We ran r2SCAN+rVV10 on a free-standing (100) film of 6 cation layers cut from α-PbO2-type (Pbcn) GeO2 (indexed on a 4.3 × 5.3 × 4.8 Å cell, with 1 H2O taken up on each face per 25 Å² cell) (remark: this method missed its lab check) and found that its surface energy per unit area (mean of both faces, relative to the crystal and free H2O at 0 K) is 0.69 J/m² and its [E(slab + n H₂O) − E(bare slab) − n E(H₂O)]/n is -2.233 eV.

When the (0001) surface of Co (P63/mmc) (unreconstructed) is calculated with LDA on rescaled PBEsol geometries (remark: not checked against measurements), the surface energy per unit area is 2.76 J/m². When Co (phase not stated) is measured, the mean surface energy is 2.282 J/m² (high temperature, printed temperature unit doubtful).